First-principles data

Task: estimate the DFT-PBEsol result for the neutral tellurium vacancy (VTe) (next to 3 Mo) in MoSe<sub>2</sub>Te<sub>2</sub>W (P3m1) (vs. pure elements, 24 atoms/cell) (remark: doubtful: it includes the strain energy of another functional's geometry).
Answer: formation energy 2.64 eV

Task: estimate the DFT (LDA) result for a neutral indium-on-gallium antisite defect (InGa) (site 3 of 3) in ordered In<sub>0.5</sub>Ga<sub>0.5</sub>Sb (P3m1) (vs. pure elements, 36 atoms/cell).
Answer: formation energy 0.01 eV

Q: What does PET-MAD-S 1.6 (machine-learned potential) give for the neutral zinc vacancy (VZn) in ordered Mg<sub>0.5</sub>Zn<sub>0.5</sub>Te (P3m1) (vs. pure elements, 36 atoms/cell)?
A: The formation energy is 2.44 eV.

Q: What does LAK give for the neutral yttrium vacancy (VY) in half-Heusler PdSbY (vs. pure elements, 24 atoms/cell) (remark: doubtful: it includes the strain energy of another functional's geometry)?
A: The formation energy is 3.90 eV.

Task: estimate the RPBE result for neutral interstitial selenium (Se<sub>i</sub>) in Ba<sub>3</sub>SSe<sub>2</sub> (P-6m2) (vs. pure elements, 36 atoms/cell) (remark: doubtful: it includes the strain energy of another functional's geometry).
Answer: formation energy 0.84 eV

Q: What does DFT-PBEsol give for the neutral vanadium vacancy (Vac<sub>V</sub>) in tantalum vanadium carbide TaVC<sub>2</sub> (P4/mmm) (vs. pure elements, 32 atoms/cell)?
A: The formation energy is 4.33 eV.

Task: estimate the PBE+D3(BJ) result for a neutral S vacancy (site 1 of 4) in MoW3S8 (Imm2) (24-atom cell, from the pure elements).
Answer: formation energy 3.48 eV

Task: estimate the vdW-DF-C09 result for a neutral N vacancy (site 4 of 5) in Ga6N5As (P3m1) (36-atom cell, from the pure elements) (remark: doubtful: it includes the strain energy of another functional's geometry).
Answer: formation energy 3.96 eV

Q: What does SevenNet-0 (machine-learned potential) give for a neutral S vacancy in TaSTe (I-4m2) (24-atom cell, from the pure elements)?
A: The formation energy is 2.81 eV.

Q: What does DFT-r2SCAN give for the neutral tungsten vacancy (VW) (site 2 of 4) in ordered WSe<sub>0.25</sub>Te<sub>1.75</sub> (Cm) (vs. pure elements, 24 atoms/cell) (remark: doubtful: it includes the strain energy of another functional's geometry)?
A: The formation energy is 2.49 eV.

Task: estimate the WC result for a neutral sulfur-on-selenium antisite defect (SSe) in Pb<sub>3</sub>S<sub>2</sub>Se (P-3m1) (vs. pure elements, 36 atoms/cell) (remark: doubtful: it includes the strain energy of another functional's geometry).
Answer: formation energy -0.12 eV

Task: estimate the PET-OMAD-S (machine-learned potential) result for a neutral tin-on-sulfur antisite defect (SnS) in tin(IV) sulfide (Fd-3m) (24-atom host supercell, S-rich regime).
Answer: formation energy 2.54 eV

Q: What does SevenNet-0 (machine-learned potential) give for the neutral germanium vacancy (VGe) (site 2 of 2) in Ge<sub>2</sub>HfO<sub>8</sub>Zr (C2) (vs. pure elements, 24 atoms/cell)?
A: The formation energy is 10.89 eV.

Task: estimate the DFT (LDA) result for neutral interstitial indium (In<sub>i</sub>) in In<sub>4</sub>N<sub>3</sub>P (P-43m) (vs. pure elements, 32 atoms/cell) (remark: doubtful: it includes the strain energy of another functional's geometry).
Answer: formation energy 1.95 eV

Q: What does DFT (LDA) give for the neutral hafnium vacancy (VHf) (site 1 of 2) in ordered Hf<sub>0.6</sub>Zr<sub>0.4</sub>N (R-3m) (vs. pure elements, 30 atoms/cell) (remark: doubtful: it includes the strain energy of another functional's geometry)?
A: The formation energy is 3.68 eV.

Q: What does PET-MAD-S 1.6 (machine-learned potential) give for a neutral silicon-on-carbon antisite defect (SiC) (next to 1 Si and 3 Ti) in C<sub>2</sub>SiTi (R3m) ((0001) biaxial strain ε = -1% (indexed on the ordered crystal's axes), 64 atoms per cell, elemental reference states)?
A: The formation energy is 4.40 eV.

Task: estimate the DFT-r2SCAN result for the neutral scandium vacancy (VSc) in scandium silver oxide ScAgO<sub>2</sub> (P6<sub>3</sub>/mmc) (vs. pure elements, 32 atoms/cell) (remark: doubtful: it includes the strain energy of another functional's geometry).
Answer: formation energy 13.48 eV

Q: What does DFT-PBE give for a neutral scandium-on-hafnium antisite defect (ScHf) (site 2 of 3) in intermetallic ScHf<sub>3</sub>Al<sub>12</sub> (P4mm) (vs. pure elements, 32 atoms/cell)?
A: The formation energy is -0.20 eV.

Q: What does PET-OMat-S (machine-learned potential) give for a neutral Si vacancy (site 5 of 5) in SnSi5 (P31m) (36-atom cell, Si-rich)?
A: The formation energy is 3.51 eV.

Q: What does PW91 give for neutral copper in an interstitial position (Cu<sub>i</sub>) in indium aluminum arsenide In<sub>2</sub>AlAs<sub>3</sub> (Cm) (vs. pure elements, 30 atoms/cell) (remark: doubtful: it includes the strain energy of another functional's geometry)?
A: The formation energy is 1.68 eV.

Task: estimate the DFT-PBE result for the neutral arsenic vacancy (VAs) (6-fold site) in tungsten diarsenide (C2/m) (36-atom host supercell, As-rich regime).
Answer: formation energy 1.23 eV

Q: What does MACE-MPA-0+D3(BJ) (machine-learned potential) give for the neutral germanium vacancy (VGe) (site 1 of 2) in GeN<sub>4</sub>Si<sub>2</sub> (Pm) (vs. pure elements, 42 atoms/cell)?
A: The formation energy is 9.23 eV.

Q: What does DFT-PBE give for a neutral molybdenum-on-tungsten antisite defect (MoW) in ordered W<sub>0.5</sub>Mo<sub>0.5</sub>Te<sub>2</sub> (P-6m2) (biaxially strained by -1.5% in the (0001) plane, supercell of 24 atoms, pure-element chemical potentials) (remark: doubtful: it includes the strain energy of another functional's geometry)?
A: The formation energy is -0.63 eV.

Q: What does DFT-PBE give for neutral interstitial phosphorus (P<sub>i</sub>) in cadmium diphosphide (Pna2<sub>1</sub>) (24-atom host supercell, Cd-rich regime)?
A: The formation energy is 2.10 eV.

Task: estimate the DFT-PBE result for a neutral Rb vacancy in RbNiCl3 (P63/mmc) (30-atom cell, from the pure elements).
Answer: formation energy 4.07 eV

Task: estimate the DFT-PBE result for a neutral Te interstitial in PtTe2 (P-3m1) (27-atom cell, Pt-rich).
Answer: formation energy 3.88 eV

Task: estimate the r2SCAN+rVV10 result for the neutral nitrogen vacancy (VN) (next to 4 Ta and 2 W) in tantalum tungsten nitride TaWN<sub>2</sub> (Pmm2) (vs. pure elements, 32 atoms/cell) (remark: doubtful: it includes the strain energy of another functional's geometry).
Answer: formation energy 2.65 eV

Task: estimate the DFT-r2SCAN result for the neutral oxygen vacancy (VO) (site 8 of 8) in ordered Cd<sub>0.25</sub>Zn<sub>0.75</sub>O (Cm) (vs. pure elements, 32 atoms/cell) (remark: doubtful: it includes the strain energy of another functional's geometry).
Answer: formation energy 3.77 eV

Task: estimate the DFT-PBEsol result for a neutral Si vacancy (next to 4 Ge) in Si2CGe (P3m1) (32-atom cell, from the pure elements) (remark: doubtful).
Answer: formation energy -1.53 eV

Task: estimate the PET-OMat-S (machine-learned potential) result for a neutral B vacancy (5-fold site) in LaB4C2 (Amm2) (28-atom cell, from the pure elements).
Answer: formation energy 0.64 eV

Q: What does DFT (LDA) give for a neutral aluminum-on-gallium antisite defect (AlGa) (site 1 of 3) in ordered Ga<sub>1.5</sub>Al<sub>0.5</sub>O<sub>3</sub> (Cm) (vs. pure elements, 30 atoms/cell) (remark: doubtful: it includes the strain energy of another functional's geometry)?
A: The formation energy is -2.79 eV.

Task: estimate the DFT (LDA) result for the neutral boron vacancy (VB) (site 1 of 2) in boron nitride (P-6m2) (48-atom host supercell, B-rich regime) (remark: doubtful: it includes the strain energy of another functional's geometry).
Answer: formation energy 10.65 eV